First-principles data

Q: What does HSE06 on r2SCAN+rVV10 geometries give for an unsupported (001) nanosheet comprising 6 cationic layers of orthorhombic Pca21-ZrO2 (polar axis c, with 1 × (O replaced by N on the positive face and O replaced by F on the negative face) per 27 Å² cell) (remark: not checked against measurements; the k-mesh can miss a band edge)?
A: The IP of the P+ surface is 8.09 eV, the E_vac − E_VBM at the negative polar surface is 7.46 eV, the electron affinity (positive polarization face) is 3.79 eV, the Eea (negatively polarised face) is 3.16 eV and the calculated VBM–CBM gap (counting any surface states) is 4.3 eV.

Task: estimate the transition-state theory on r2SCAN+rVV10 result for the etch step NF3(g) → F (on 1 Ir) + NF2 (on 1 Ir) (NF3 breaking its N-F bond) on clean Ir(111) slab (1.02 nm² cell) (remark: not checked against measurements).
Answer: common logarithm of the reaction frequency per free site in s⁻¹ at 250 °C, gas supplied at 1 Torr 4.8, common logarithm of the reaction frequency per free site in s⁻¹ at 600 °C, gas supplied at 1 Torr 3.6, log10 of the first-order rate constant in s⁻¹ for reaction of the adsorbed reactant at 25 °C 11.2, log10 of the first-order rate constant in s⁻¹ for reaction of the adsorbed reactant at 250 °C 11.9 and log10 of the first-order rate constant in s⁻¹ for reaction of the adsorbed reactant at 600 °C 12.3

Task: estimate the r2SCAN + transition-state theory result for an O vacancy in amorphous Ga-Zn oxide (Ga:Zn = 1:1) (162-atom sample no. 8) (remark: a learned potential made the glass; not checked against measurements).
Answer: log10(D [cm²/s]) (q = +2, T = 100 °C) -29.6, log10(D [cm²/s]) (q = +2, T = 200 °C) -23.2, log10(D [cm²/s]) (q = +2, T = 300 °C) -19.1 and log10(D [cm²/s]) (q = +2, T = 400 °C) -16.2

Task: estimate the RPBE//r2SCAN+rVV10 result for the etch step *AlF + *F → AlF2(g) (the Al is an adatom, and takes F from the terrace) on RuAl(110) at a terrace F density of 1.0 per nm² (1.00 nm² cell) (remark: not checked against measurements; its electronic state is in doubt; r2SCAN+rVV10's magnetism here may be an artefact).
Answer: activation energy -0.04 eV and Ea,rev (from the adsorbed products) 0.48 eV